{"compound": "Co2CuIn", "space_group": "P3m1", "method": "DFT-PBEsol", "magnetic moment [μB per atom]": 0.83}
{"compound": "Ba2ZrTiO6", "space_group": "Fm-3m", "system": "-1.5% uniaxial strain along [110]", "method": "rev-vdW-DF2", "reciprocal of the direction-averaged inverse hole effective mass [m_0]": 1.147}
{"compound": "tetragonal YbSnWO6", "space_group": "P4mm", "system": "at 3 GPa", "method": "DFT-PBEsol", "remark": "doubtful: the gap is so narrow that the bands may be crossed or inverted; 4f levels left out", "calculated Eg (direct) [eV]": 0.805}
{"compound": "cubic HfCuAl", "space_group": "F-43m", "method": "optB88-vdW", "volume per atom [Å³/atom]": 17.9}
{"compound": "Be2V2GeO7", "space_group": "P-421m", "method": "DFT-r2SCAN", "largest on-site spin moment [μB]": 1.820}
{"compound": "CaZnCl4", "system": "sheet, under an in-plane biaxial strain of +0.75%", "method": "PBE+D4", "ionization potential [eV]": 8.08}
{"compound": "tetragonal TiSnS4", "space_group": "I-4m2", "method": "DFT-PBE", "D_calc [g/cc]": 3.331, "average nearest-neighbor distance [angstrom]": 2.447, "a-axis length [angstrom]": 4.928, "c-axis lattice parameter [angstrom]": 12.10, "⟨dNN⟩ (S site, 3-fold coordination) [angstrom]": 2.505}
{"compound": "monoclinic AlGaV2Se8", "space_group": "C2", "system": "+1.5% (001) biaxial strain, out-of-plane dimension fixed", "method": "DFT-PBEsol", "average nearest-neighbor distance [angstrom]": 2.303, "shortest center-to-vertex distance in the Se coordination polyhedron [angstrom]": 2.279, "longest Se–X distance (X = first-shell neighbor) [angstrom]": 2.432}